First-principles data

formula	symmetry	case	method	result
Ru2Pt7	P-31m	-	r2SCAN+rVV10	density of states within about 0.2 eV of the Fermi level 1.400 states/eV per atom
Sr2WO4	I4/mmm	-	SCAN	density of states within about 0.2 eV of the Fermi level 0.309 states/eV per atom
NiAs-type VS	-	P = 7.5 GPa	hybrid DFT (HSE06)	density of states within about 0.2 eV of the Fermi level 0.542 states/eV per atom; mean Fermi velocity 5.409 10⁵ m/s
Zr₄PbSiN₂	P2/m	-	DFT-PBEsol	density of states within about 0.2 eV of the Fermi level 0.434 states/eV per atom; shear modulus (Hill average) 56.06 GPa; Young's modulus (Hill average) 149.4 GPa; Poisson's ratio (Hill average) 0.333; longitudinal speed of sound in a polycrystal 5.327 km/s; transverse speed of sound in a polycrystal 2.667 km/s